Computed values

We ran PBE on the (110) face of AlMn₃ (No. 225) (4.0-Å-thick slab) (remark: not the ground state; doubtful: the cells may be in different spin or electronic states, so their differences needn't come from the stated change) and found that its electronic DOS in a window of about ±0.2 eV centered on the Fermi energy is 1.025 states/eV per atom, its spin polarization near the Fermi level is -8.23 % and its maximum local spin moment is 2.518 Bohr magnetons.

When a (11-20) slab of CuNi (≈7-Å-thick layer, film plane {110} in the underlying cubic frame, outermost Cu exchanged for Pt) is calculated with r2SCAN, the electronic DOS in a window of about ±0.2 eV centered on the Fermi energy is 0.869 states/eV per atom, the spin polarization near the Fermi level is -64.65 % and the maximum local spin moment is 0.851 Bohr magnetons.